| crystal | symmetry | system | method | remark | result | experimental value |
|---|---|---|---|---|---|---|
| scheelite-type SrMoO4 | - | N_{O} | r2SCAN with HSE06 band edges | further charges may be stable | transition level ε(3+/2+) measured from the VBM 1.38 eV; transition level ε(3+/2+) measured down from the CBM 3.87 eV; transition level ε(2+/1+) measured from the VBM 1.71 eV; transition level ε(2+/1+) measured down from the CBM 3.53 eV; transition level ε(1+/0) measured from the VBM 1.71 eV; donor ionization energy (1+/0) 3.53 eV | - |
| Cu2ZnSnS4 | I-4 | Mg_{Cu}, crystallographic site 2c, frac. coords. [0, 0.5, 0.25] | r2SCAN with HSE06 band edges | - | transition level ε(1+/0) measured from the VBM 1.29 eV; donor ionization energy (1+/0) 0.02 eV | - |
| CoP3 | Im-3 | V_{Co} | r2SCAN with HSE06 band edges | further charges may be stable | acceptor ionization energy (0/1−) 0.01 eV; transition level ε(0/1−) measured down from the CBM 0.18 eV; transition level ε(1−/2−) measured from the VBM 0.03 eV; transition level ε(1−/2−) measured down from the CBM 0.16 eV; transition level ε(2−/3−) measured from the VBM 0.07 eV; transition level ε(2−/3−) measured down from the CBM 0.12 eV | - |
| CaGa2O4 | Pna21 | V_{Ga}, 4a position with (x, y, z) = (0.15, 0.24, 0.35) | hybrid DFT (HSE06) | - | transition level ε(1−/3−) measured from the VBM 2.62 eV; transition level ε(1−/3−) measured down from the CBM 2.25 eV | - |
| Pb6B10O21 | P-1 | Tl_{Pb}, on the 2i (0.34, 0.14, 0.7) site | DD-RSH-CAM | - | transition level ε(1+/1−) measured from the VBM 2.12 eV; transition level ε(1+/1−) measured down from the CBM 3.40 eV | - |
| As2SeS2 | P21/c | S vacancy, site 4e at 0.37 0.63 0.38 | hybrid DFT (HSE06) | further charges may be stable | transition level ε(2+/0) measured from the VBM 0.45 eV; transition level ε(2+/0) measured down from the CBM 1.35 eV | - |
| Si-I | - | Te_{Si} | r2SCAN with HSE06 band edges | further charges may be stable | transition level ε(2+/1+) measured from the VBM 0.65 eV; transition level ε(2+/1+) measured down from the CBM 0.50 eV | Si (Fd-3m): defect level above the valence band = 0.73 eV (for Te, double donor, Te+/Te2+ (A-center), optical threshold, approximate, photo-ESR), defect level below the conduction band = 0.202 eV (single crystal, for Te, double donor, shallow B-center (Te0), thermal activation energy, Hall effect) |
| C22H14 | P21 | P_{C}, 2a position with (x, y, z) = (0.4, 0.46, 0.58) | hybrid DFT (HSE06) | - | transition level ε(1+/0) measured from the VBM 0.66 eV; donor ionization energy (1+/0) 2.31 eV; acceptor ionization energy (0/1−) 2.52 eV; transition level ε(0/1−) measured down from the CBM 0.45 eV | - |
| beta-Ga2O3 | C2/m | F on O's site next to Ge on Ga's site | hybrid DFT (HSE06) | - | transition level ε(2+/0) measured from the VBM 3.68 eV; transition level ε(2+/0) measured down from the CBM 0.50 eV | - |
| HfI4 | C2/c | Nb_{Hf} | hybrid DFT (HSE06) | further charges may be stable | transition level ε(1+/0) measured from the VBM 0.77 eV; donor ionization energy (1+/0) 2.09 eV; acceptor ionization energy (0/1−) 1.89 eV; transition level ε(0/1−) measured down from the CBM 0.97 eV | - |
| AgPS | Pnma | Cl_{S} | hybrid DFT (HSE06) | - | transition level ε(1+/1−) measured from the VBM 0.50 eV; transition level ε(1+/1−) measured down from the CBM 0.39 eV | - |
| tetragonal YPO4 | - | Cl_{O} | hybrid DFT (HSE06) | - | transition level ε(1+/1−) measured from the VBM 4.53 eV; transition level ε(1+/1−) measured down from the CBM 3.30 eV | - |
| SrZnAsF | P4/nmm | F vacancy | r2SCAN with HSE06 band edges | - | transition level ε(1+/0) measured from the VBM 1.45 eV; donor ionization energy (1+/0) 0.06 eV | - |
| zinc-blende CdTe | F-43m | Ga on Cd's site next to a vacancy of Cd | DFT (r2SCAN) | - | transition level ε(1+/1−) measured from the VBM 0.01 eV | - |
| beta-Si3N4 | P63/m | Bi_{Si} | r2SCAN with HSE06 band edges | - | transition level ε(1+/0) measured from the VBM 1.86 eV; donor ionization energy (1+/0) 3.91 eV; acceptor ionization energy (0/1−) 1.91 eV; transition level ε(0/1−) measured down from the CBM 3.86 eV; transition level ε(1−/2−) measured from the VBM 4.84 eV; transition level ε(1−/2−) measured down from the CBM 0.93 eV | - |
| HfO2 | Pca21 | Si on Hf's site next to Zr on Hf's site | hybrid DFT (HSE06) | - | transition level ε(1+/0) measured from the VBM 0.98 eV; donor ionization energy (1+/0) 5.11 eV; acceptor ionization energy (0/1−) 4.95 eV; transition level ε(0/1−) measured down from the CBM 1.13 eV; transition level ε(1−/2−) measured from the VBM 5.05 eV; transition level ε(1−/2−) measured down from the CBM 1.04 eV | - |